Simulation summary

When an As dangling bond (backed by one As, one Ga and one In) with added OH near the interface of Al₂O₃ on As-terminated In₀.₅Ga₀.₅As(001) (1.3 Å from interface 2 on the In₀.₅Ga₀.₅As side, bottom As-terminated In₀.₅Ga₀.₅As(001) surface in contact with Al₂O₃) is calculated with HISS (remark: one site in one model; shallow levels aren't counted; a lower structure may be missing; the passivant also bonds to other atoms; the passivant doesn't stay bonded at the defect; the defect moves or rebonds away from this site; its depth differs with its charge), the q(E_F = E_VBM), In₀.₅Ga₀.₅As is 0.00 e and the q (E_F at In₀.₅Ga₀.₅As CBM) is -2 e.